Simulation summary

Within DFT-PBEsol, an orthorhombic K$_{3}$F$_{2}$Br(100) slab (Immm, orthorhombic) (6.4 Å thick film) is found to have an IP of 4.7 eV.
The (110) surface of Ra2YMoO6 (Fm-3m) (11.9 Å film) was studied in DFT-PBEsol, where its E$_{vac}$ − E$_{F}$ equals 3.0 eV.
Substitutional Tl on the Rb site (site 2 of 2) in rhombohedral Rb$_{4}$CsI$_{5}$ (R-3m, rhombohedral) (1 in every 12 substituted) was studied in DFT-r2SCAN, where its ΔE$_{sub}$ equals 2.0 eV.
A (010)-oriented surface of orthorhombic CoAsS (cobalt sulfarsenide) (Pmn2$_{1}$, orthorhombic) (9.1 Å thick film) was studied in DFT-HSE06, where its calculated VBM–CBM gap equals 0.0 eV. Experimentally, bulk CoAsS (cobaltite, Pca21) has a band gap of 0.5 eV.
Within rMS-RPBEl, A15 V3Ir (Pm-3n) is found to have an electronic density of states near the Fermi level (within about 0.4 eV) of 0.749 states/eV per atom.
Within DFT-PBEsol, C substituting for B in Mn2Co21B6 (Fm-3m) (1 in 6) is found to have a ΔE$_{sub}$ of 1.0 eV.
The (010) surface of SrY2Te4 (Cmcm) (14.2 Å film) was studied in DFT-HSE06, where its surface energy equals 0.9 J m⁻².
A two-dimensional structure of α-magnesium chloride (4 monolayers) was studied in rev-vdW-DF2, where its CBM depth below vacuum equals 2.7 eV.
Within vdW-DF-C09, substitutional Pt on the Ir site in tetragonal AuIrTi$_{4}$ (P4/mmm, tetragonal) (1 in every 4 substituted) (remark: doubtful: it includes the strain energy of another functional's geometry) is found to have a ΔE$_{sub}$ of 0.1 eV.
Within DFT-r2SCAN, a rhombohedral ZnAuMgBa(11-20) slab (R3m, rhombohedral) (7.0 Å thick film) is found to have a mean NN distance of 2.835 Å, a height difference between the highest and lowest nuclei in the film of 4.926 Å and a shortest nearest-neighbor distance of 2.590 Å.
Within DFT-PBEsol, tetragonal Ga$_{3}$NbTi$_{4}$ (I4/mcm, tetragonal) is found to have a net magnetization of 0.1 μ_B/atom.
Within DFT-PBEsol, neutral antisite Cr on the Nb sublattice in tetragonal NbCrCN (P4/mmm, tetragonal) (32-atom supercell) is found to have a mean outward relaxation of the nearest neighbours around the defect of -0.056 Å and a max. displacement of host atoms of 0.061 Å.